First-principles data

compound; space group; theory; compression modulus [GPa]
Cd2Re2O7; Fd-3m; DFT (r2SCAN); 178